Simulation summary

Rb2SiCl5F [I4mm]
functional: r2SCAN+rVV10
valence-band separation Ev1 − Ev2: 0.08 eV

CaZn2WN4 [Pmn21]
functional: r²SCAN
valence-band separation Ev1 − Ev2: 0.14 eV

cubic ordered GaAs0.875P0.125 [F-43m]
functional: r²SCAN
valence-band separation Ev1 − Ev2: 0.00 eV

C2H6O2S [Cmcm]
functional: r2SCAN+rVV10
valence-band separation Ev1 − Ev2: 0.29 eV

triclinic AuBiCl6Na2 [P1]
functional: r2SCAN+rVV10
valence-band separation Ev1 − Ev2: 0.33 eV

iridarsenite (iridium diarsenide) [P21/c]
functional: r²SCAN
valence-band separation Ev1 − Ev2: 0.00 eV

monoclinic ORb2S2Si [C2/m]
functional: r2SCAN+rVV10
valence-band separation Ev1 − Ev2: 0.00 eV

monoclinic Ac2BiLiO6 [P21/c]
functional: r²SCAN
valence-band separation Ev1 − Ev2: 0.09 eV

C3H4N3ORbS3 [P-1]
functional: r2SCAN+rVV10
valence-band separation Ev1 − Ev2: 0.08 eV

BaLa2S4 [I-42d]
functional: r2SCAN+rVV10
valence-band separation Ev1 − Ev2: 0.00 eV

rhombohedral Br6CsNa2Sb [R3]
functional: r2SCAN+rVV10
valence-band separation Ev1 − Ev2: 0.57 eV

triclinic C10H12BrNO4 [P-1]
functional: r2SCAN+rVV10
valence-band separation Ev1 − Ev2: 0.01 eV